According to GGA-PBE, orthorhombic tridymite (SiO2) (C2221, orthorhombic) (+0.75% uniaxial strain parallel to [100]) has an energy relative to the unstrained cell of 0.084 meV/atom and a uniaxial stress, positive in tension of 0.413 GPa.

At the PET-OMat-S (machine-learned potential) level, Nb2MoO6 (P42/mnm) (-1.5% uniaxial strain along [001]) (remark: doubtful: it relaxed to a cell whose proportions differ from the given one's by over 8%) shows an energy relative to the unstrained cell of 1.105 meV/atom and a uniaxial stress, positive in tension of -2.022 GPa.

According to GGA-PBEsol, Mg2Zn2SSe3 (P3m1) (+1% biaxial strain in the (0001) plane) has an energy relative to the unstrained cell of 1.375 meV/atom and a mean in-plane stress, positive in tension of 1.015 GPa.

At the PET-OMat-S (machine-learned potential) level, CoPd (P3m1) (+1.2% uniaxial strain along [0001]) shows an energy relative to the unstrained cell of 1.392 meV/atom and a uniaxial stress, positive in tension of 2.787 GPa.

According to SevenNet-l3i5 (machine-learned potential), VNbO4 (Pmmm) (+1% biaxial strain in the (001) plane) has an energy relative to the unstrained cell of 2.899 meV/atom and a mean in-plane stress, positive in tension of 3.929 GPa.

At the PBE+D3(BJ) level, MgCu2 (I4/mmm) (+3% uniaxial strain along [100]) (remark: doubtful) shows an energy relative to the unstrained cell of -1.171 meV/atom.

At the SevenNet-0 (machine-learned potential) level, MgZn4O5 (I-4m2) (-2.25% uniaxial strain along [001], other dimensions held) shows an energy relative to the unstrained cell of 2.928 meV/atom and a uniaxial stress, positive in tension of -3.380 GPa.

At the PET-OMAD-S (machine-learned potential) level, Tl6VNbO8 (Amm2) (-0.8% biaxial strain in the (001) plane) shows an energy relative to the unstrained cell of 0.395 meV/atom and a mean in-plane stress, positive in tension of -0.400 GPa.

According to PBE+D3(BJ), TiMoS2Se2 (P3m1) (+1.5% uniaxial strain along [11-20]) has an energy relative to the unstrained cell of 1.842 meV/atom and a uniaxial stress, positive in tension of 2.153 GPa.

At the GGA-PBEsol level, MgZnSiO4 (Imma, orthorhombic) ((001)-plane biaxial strain: +1.6%) shows an energy relative to the unstrained cell of 2.937 meV/atom and a mean in-plane stress, positive in tension of 3.123 GPa.

At the PET-OMat-S (machine-learned potential) level, InGaAlP3 (P3m1) (+2% biaxial strain in the (10-10) plane, other dimensions held) shows an energy relative to the unstrained cell of 9.338 meV/atom and a mean in-plane stress, positive in tension of 3.166 GPa.

At the GFN1-xTB (tight binding) level, Ti4VCN4 (Immm) (-1.6% biaxial strain in the (001) plane) shows an energy relative to the unstrained cell of 6.130 meV/atom and a mean in-plane stress, positive in tension of -7.287 GPa.

According to PET-OMat-S (machine-learned potential), Li2FeO3 (Cmc21, orthorhombic) (+2% biaxial strain in (100), no Poisson relaxation) has an energy relative to the unstrained cell of 4.572 meV/atom and a mean in-plane stress, positive in tension of 3.112 GPa.

According to r2SCAN meta-GGA, Ga2In2AsSb3 (Pm, monoclinic) ((100)-plane biaxial strain: -1%) has an energy relative to the unstrained cell of 2.228 meV/atom and a mean in-plane stress, positive in tension of -1.159 GPa.

According to MACE-MPA-0 (machine-learned potential), TaNb2C3 (P-3m1, trigonal) ((0001)-plane biaxial strain: -1.6%) has an energy relative to the unstrained cell of 11.05 meV/atom and a mean in-plane stress, positive in tension of -9.906 GPa.

According to PET-OMat-S (machine-learned potential), Zn2SnGeO6 (R3, rhombohedral) (+2.4% biaxial strain in (0001), no Poisson relaxation) has an energy relative to the unstrained cell of 15.69 meV/atom and a mean in-plane stress, positive in tension of 8.749 GPa.